Simulation summary

Ag₂Cr₃SeS₅Te [P3]
functional: DFT-PBEsol
remark: doubtful: the cell and its end members may not have kept one structure
mixing enthalpy with respect to P6̄2m Ag₂Cr₃S₆Te and P6̄2m Ag₂Cr₃Se₆Te: -3.118 meV/atom